Calculated properties

A defect pair of a lithium atom occupying a zinc lattice site and a sulfur atom occupying an oxygen lattice site in wurtzite OZn (charge 0, spin 1/2, about Cs symmetry, nucleus: Zn with 3 O at 1.94 to 1.95 Å and 1 S at 2.28 Å, 2.28 Å from the atom with the most spin, mean of 2 alike) was studied in DD-PBE0 on HSE06 geometries (remark: this charge is never the stable one), where its ⁶⁷Zn quadrupolar coupling constant C$_Q$ equals 17.4 MHz and its spin density integrated over the atom's Voronoi cell equals 0.013 electrons.